Computed values

amorphous HfO2 with 6.7 OH groups/nm², surface Hf atom (bonded to 6 O, and to I of the adsorbate; 3.2 Å below the adsorbate-free surface's top heavy atom) beside reacted HI (split into I (on Hf) and H (on O)), adsorption density 0.84 nm⁻²
functional: r²SCAN+rVV10
remark: one small patch, and a learned potential made the glass; other products may be lower
minimum bond distance r_min(Hf–O): 2.02 angstrom
maximum Hf–O bond length: 2.33 angstrom
Hf–I(ads) bond length: 3.10 angstrom